NaCuCoTeSe (space group #156), in the NaCuMnTeSe lattice by DFT (PBEsol) → N(E) within ~0.4 eV of EF 0.873 states/eV per atom, spin polarization near the Fermi level -54.58 %, largest local spin magnetic moment μ_spin 2.029 μB
Ti6AuIn (space group #200), at a pressure of 1.5 GPa by AM05 → cell volume per atom 16.4 Å³ per atom
Fr2Ni2Br3Cl3 (space group R-3m) by HSE06 hybrid DFT → calculated energy band gap 2.02 eV
rhombohedral UCdO4, biaxially strained by +4.5% in the (0001) plane, cell otherwise fixed by r2SCAN meta-GGA → static k value 31.2